Computed values

With r2SCAN+rVV10, we obtain for the band of the symmetric Si-O stretch of O bonded to two Si (mixed with the motion of the slab's own bonds; rock of CH2 bonded to C and Si; one mode per cell) at the reacting site before the step O-H* + O-Si(nPr)Cl2* → (O)2Si(nPr)Cl* + HCl (earlier: Si(nPr)Cl3 binds at O-H and loses Cl as HCl) on a-SiO2 (4.1 OH/nm²) (computational cell 1.5 nm² in area) (remark: one small patch, and a learned potential made the glass) a mean length of the stretching bonds of 1.625 Å and a Cartesian force constant between the bond's two atoms (along the bond) of 24.9 eV/Å².